r2SCAN meta-GGA gives Al6PAs2Sb3 in P3m1 a volume of 25.6 Å³ per atom.
DFT (PBE) predicts that In4PAsSb2 in #160 (remark: doubtful) has a density of states within about 0.2 eV of the Fermi level of 0.049 states/eV per atom.